Simulation summary

| Formula | Space group | System | Theory | Calculated gap between filled and empty levels [eV] |
|---|---|---|---|---|
| triclinic In$_{4}$PAs$_{2}$Sb | #1 | neutral missing In atom (v$_{In}$) (next to 2 As and 2 Sb), 32-site supercell | mBEEF | 0.000 |